First-principles data

## gaseous HfI(NMe2), name: (dimethylamido)iodohafnium
G0W0@ωB97X-D3(BJ)//ωB97X-D3(BJ) results
remark: not checked against measurements
BE of occupied level 13 (levels counted from the highest, degeneracies grouped): 27.7 eV

## gaseous SiMe3(OAc), name: (acetato)trimethylsilane
G0W0@ωB97X-D3(BJ)//ωB97X-D3(BJ) results
BE of occupied level 13 (levels counted from the highest, degeneracies grouped): 16.1 eV
BE of occupied level 14 (levels counted from the highest, degeneracies grouped): 16.3 eV
BE of occupied level 15 (levels counted from the highest, degeneracies grouped): 16.7 eV
BE of occupied level 16 (levels counted from the highest, degeneracies grouped): 19.7 eV

## gaseous Zr(OMe)4(PH3), name: tetramethoxo(phosphine)zirconium
G0W0@ωB97X-D3(BJ)//ωB97X-D3(BJ) results
remark: not checked against measurements
BE of occupied level 13 (levels counted from the highest, degeneracies grouped): 15.1 eV
BE of occupied level 14 (levels counted from the highest, degeneracies grouped): 21.4 eV
BE of occupied level 15 (levels counted from the highest, degeneracies grouped): 21.4 eV
BE of occupied level 16 (levels counted from the highest, degeneracies grouped): 29.4 eV
BE of occupied level 17 (levels counted from the highest, degeneracies grouped): 36.9 eV

## gaseous Zr(vinyl)(OMe)3, name: trimethoxo(vinyl)zirconium
G0W0@ωB97X-D3(BJ)//ωB97X-D3(BJ) results
remark: not checked against measurements
BE of occupied level 13 (levels counted from the highest, degeneracies grouped): 21.8 eV
BE of occupied level 14 (levels counted from the highest, degeneracies grouped): 23.2 eV
BE of occupied level 15 (levels counted from the highest, degeneracies grouped): 29.9 eV
BE of occupied level 16 (levels counted from the highest, degeneracies grouped): 36.9 eV

## gaseous Ir(acac)(CO)2, name: (acetylacetonato)dicarbonyliridium
G0W0@ωB97X-D3(BJ)//ωB97X-D3(BJ) results
remark: not checked against measurements
BE of occupied level 13 (levels counted from the highest, degeneracies grouped): 14.9 eV
BE of occupied level 14 (levels counted from the highest, degeneracies grouped): 15.3 eV
BE of occupied level 15 (levels counted from the highest, degeneracies grouped): 15.4 eV
BE of occupied level 16 (levels counted from the highest, degeneracies grouped): 15.6 eV
BE of occupied level 17 (levels counted from the highest, degeneracies grouped): 15.7 eV
BE of occupied level 18 (levels counted from the highest, degeneracies grouped): 15.9 eV

## gaseous NbHEt4, name: tetraethylhydridoniobium
G0W0@ωB97X-D3(BJ)//ωB97X-D3(BJ) results
remark: not checked against measurements
BE of occupied level 13 (levels counted from the highest, degeneracies grouped): 15.5 eV
BE of occupied level 14 (levels counted from the highest, degeneracies grouped): 19.5 eV
BE of occupied level 15 (levels counted from the highest, degeneracies grouped): 19.8 eV
BE of occupied level 16 (levels counted from the highest, degeneracies grouped): 23.4 eV
BE of occupied level 17 (levels counted from the highest, degeneracies grouped): 24.0 eV

## gaseous SiMe3(dmae), name: (2-dimethylaminoethoxy)trimethylsilane
G0W0@ωB97X-D3(BJ)//ωB97X-D3(BJ) results
BE of occupied level 13 (levels counted from the highest, degeneracies grouped): 15.6 eV
BE of occupied level 14 (levels counted from the highest, degeneracies grouped): 16.1 eV
BE of occupied level 15 (levels counted from the highest, degeneracies grouped): 16.5 eV
BE of occupied level 16 (levels counted from the highest, degeneracies grouped): 17.2 eV
BE of occupied level 17 (levels counted from the highest, degeneracies grouped): 19.4 eV

## gaseous Fe(dmbd)(CO)2, name: dicarbonyl(2,3-dimethylbutadiene)iron
G0W0@ωB97X-D3(BJ)//ωB97X-D3(BJ) results
remark: not checked against measurements; a ground state's spin is unsure
BE of occupied level 13 (levels counted from the highest, degeneracies grouped): 12.6 eV
BE of occupied level 14 (levels counted from the highest, degeneracies grouped): 13.5 eV
BE of occupied level 15 (levels counted from the highest, degeneracies grouped): 13.6 eV
BE of occupied level 16 (levels counted from the highest, degeneracies grouped): 13.9 eV
BE of occupied level 17 (levels counted from the highest, degeneracies grouped): 14.0 eV
BE of occupied level 18 (levels counted from the highest, degeneracies grouped): 14.4 eV